First-principles data

Task: estimate the rMS-RPBEl result for Zr substituting for Ta (site 2 of 2) in K2BaTa3O9 (space group P-3m1) (1 in 6) (remark: doubtful: it includes the strain energy of another functional's geometry).
Answer: ΔE$_{sub}$ -2.17 eV

Task: estimate the optPBE-vdW result for ZnAg$_{2}$La (11$\bar{2}$0) (space group R$\bar{3}$m) (4.6 Å thick film).
Answer: near-Fermi-level density of states (DOS, window half-width ≈ 0.2 eV) 1.010 states/eV per atom